revPBE gives Y2MgTe4 (space group P-6m2) (under biaxial strain of -1% in the (0001) plane) a direction-averaged hole mass mh (harmonic mean) of 0.746 mₑ, a strain energy of 1.446 meV/atom and a mean in-plane stress σ∥ (positive = tensile) of -0.542 GPa.

PBEsol gives Hf2SnPbO6 (space group P4/mmm) (remark: doubtful) a direction-averaged hole mass mh (harmonic mean) of 0.427 mₑ.

PBE+D3+U gives SnZnO2 (space group P4mm) a direction-averaged hole mass mh (harmonic mean) of 1.248 mₑ.

LDA predicts that TiSiO4 (space group Imm2) (at 7.5 GPa) (remark: doubtful) has a direction-averaged hole mass mh (harmonic mean) of 1.661 mₑ.

SCAN predicts that Ti2CaBaO6 (space group P4mm) has a direction-averaged hole mass mh (harmonic mean) of 1.408 mₑ.

PBE gives LaYSc2O6 (space group P-3m1) a direction-averaged hole mass mh (harmonic mean) of 1.653 mₑ.

LDA predicts that ordered Ge0.5Si0.5O2 (space group F-43m) (remark: doubtful) has a direction-averaged hole mass mh (harmonic mean) of 1.527 mₑ.

revPBE+D3(BJ) gives Bi4PO4I (space group C2/m) (under biaxial strain of +1.5% in the (001) plane) (remark: doubtful) a direction-averaged hole mass mh (harmonic mean) of 0.677 mₑ.

GLLB-SC gives macedonite (TiPbO3) a direction-averaged hole mass mh (harmonic mean) of 0.604 mₑ.

PBE gives MoW2O9 (space group P-3m1) (uniaxial strain ε = +0.8% along [0001]) (remark: doubtful: the gap is so narrow that the bands may be inverted) a direction-averaged hole mass mh (harmonic mean) of 1.687 mₑ.

PBEsol predicts that ZnN2H4Te (space group P2_1) (remark: doubtful) has a direction-averaged hole mass mh (harmonic mean) of 0.409 mₑ.

r²SCAN predicts that inverse spinel Ga2MgO4 (space group Imma) has a direction-averaged hole mass mh (harmonic mean) of 0.952 mₑ.